Simulation summary

We ran r²SCAN+rVV10 on the reaction Hf(NO3)4 → Hf(NO3)3* + NO3* at a full inhibitor layer of acetic acid (bound by AcOH + OH* → C2H3O2* + H2O; 6.7 per nm²), less one molecule per cell, on amorphous HfO₂ surface bearing 6.7 OH groups per nm² (1.19 nm² periodic slab model) (remark: not checked against measurements; one patch of a glass that a learned potential made) and found that its reaction energy from the separated reactants to the adsorbed products is -0.65 eV.